We ran r2SCAN on a (100)-oriented surface of GaTb3C (#221) and found that its γ_surf is 1.13 J/m^2.
When a (10-13)-oriented surface of InBiTe (#164) is calculated with r2SCAN, the γ_surf is 0.41 J/m^2.
When a (012)-oriented surface of GaMg4Na (#51) is calculated with r2SCAN, the γ_surf is 0.60 J/m^2.
We ran r2SCAN on a (103)-oriented surface of ZnMgSiTe4 (#82) (remark: may be polar) and found that its γ_surf is 0.41 J/m^2.
When the (102) surface of Ga2SiS (I-42d) is calculated with r²SCAN+rVV10, the γ_surf is 0.95 J/m^2.
We ran r2SCAN on a (100)-oriented surface of Nb25Sr4O40 (#10) and found that its γ_surf is 1.01 J/m^2.
When a (001)-oriented surface of In2La4O (#139) is calculated with r2SCAN, the γ_surf is 0.58 J/m^2.
When the (100) surface of SrGa2O4 (P21/c) is calculated with r2SCAN, the γ_surf is 1.10 J/m^2.
When a (11-20)-oriented surface of InPd2Y (#194) is calculated with r2SCAN, the γ_surf is 1.25 J/m^2.
We ran r²SCAN+D4 on a (01-15)-oriented surface of La2Ge2Se (#166) and found that its γ_surf is 0.67 J/m^2.
We ran r2SCAN on the (101) surface of Ba5Ga6O14 (Cmc21) and found that its γ_surf is 0.84 J/m^2.
We ran r²SCAN+rVV10 on the (010) surface of Ca7Tl2AlO2 (Amm2) and found that its γ_surf is 0.89 J/m^2.
When the (310) surface of Cd4BeTe5 (I-4) is calculated with r2SCAN, the γ_surf is 0.38 J/m^2.
When the (131) surface of Mo3Al4Si2 (C2) is calculated with r2SCAN, the γ_surf is 2.11 J/m^2.
When a (001)-oriented surface of β-V2O5 (#11) is calculated with r²SCAN+D4, the γ_surf is 0.17 J/m^2.
We ran r2SCAN on a (01-12)-oriented surface of Bi2ScLi3 (#164) and found that its γ_surf is 0.52 J/m^2.
When a (01-12)-oriented surface of μ-Fe7Nb6 is calculated with r2SCAN, the γ_surf is 2.64 J/m^2.
When the (031) surface of Y2CrSbO7 (Imma) is calculated with r2SCAN (remark: may be polar), the γ_surf is 1.38 J/m^2.
When a (112)-oriented surface of GaCo4Mn3 (#139) is calculated with r2SCAN, the γ_surf is 2.14 J/m^2.
We ran r2SCAN on a (10-12)-oriented surface of SnIrMg2 (#194) and found that its γ_surf is 1.18 J/m^2.
When a (001)-oriented surface of CuAl2-type Fe2B is calculated with r2SCAN, the γ_surf is 2.80 J/m^2.
We ran r²SCAN+rVV10 on a (131)-oriented surface of NbTaB (#63) and found that its γ_surf is 3.50 J/m^2.
When a (221)-oriented surface of B2 CuSc is calculated with r²SCAN+rVV10, the γ_surf is 1.73 J/m^2.
When a (102)-oriented surface of Zn2TeS (#122) is calculated with r2SCAN, the γ_surf is 0.38 J/m^2.
When a (110)-oriented surface of B2 MgLu is calculated with r2SCAN, the γ_surf is 1.12 J/m^2.
We ran r2SCAN on a (001)-oriented surface of RuSc3C4 (#71) and found that its γ_surf is 1.90 J/m^2.
When a (021)-oriented surface of β-Ga is calculated with r2SCAN, the γ_surf is 0.47 J/m^2. As measured, Ga (Cmce) has a mean surface energy of 0.77 J/m² (293 K).
We ran r2SCAN on the (0001) surface of LaMg2Bi2 (P-3m1) and found that its γ_surf is 0.49 J/m^2.
When a (001)-oriented surface of Rh2Ta (#62) is calculated with r2SCAN, the γ_surf is 2.41 J/m^2.
When a (101)-oriented surface of scheelite-type TcAgO4 (#88) is calculated with r2SCAN, the γ_surf is 0.27 J/m^2.
When a (10-14)-oriented surface of ScNaTe2 (#166) is calculated with r2SCAN, the γ_surf is 0.31 J/m^2.
We ran r2SCAN on the (110) surface of BiO2 (C2/c) and found that its γ_surf is 0.65 J/m^2.